Simulation summary

According to MS1, Nb2Mn2FeAl in Cmcm, orthorhombic (remark: doubtful: it includes the strain energy of another functional's geometry) has a ΔE_mix vs. P63/mmc Nb2Mn3Al and P63/mmc Nb2Fe3Al of -25.44 meV atom⁻¹.
At the MS1 level, Nb4MnFe5Al2 in Amm2 (remark: doubtful: it includes the strain energy of another functional's geometry) shows a ΔE_mix vs. P63/mmc Nb2Mn3Al and P63/mmc Nb2Fe3Al of -17.11 meV atom⁻¹.